We ran LAK on LaNi2SiGe in No. 42 (remark: doubtful: it includes the strain energy of another functional's geometry) and found that its excess enthalpy over a mechanical mixture of I4/mmm LaNi2Ge2 and I4/mmm LaNi2Si2 is 1.680 meV/atom.